Zr2InN (P63/mmc) / r2SCAN+SOC / mean atomic volume 17.5 Å³/atom
In2Au2Sn (P-3m1) / DFT (LDA) / calculated electronic band gap 0.00 eV